amorphous (SiO2)0.781(ZrO2)0.177(B2O3)0.042 was studied in r2SCAN (remark: a learned potential made the glass), where its ε_s equals 5.11.